According to B3PW91, Ba2As3P3 [Cm] has an enthalpy of mixing ΔH_mix from the C2/m end members BaP3 and BaAs3 of 37.15 meV atom⁻¹.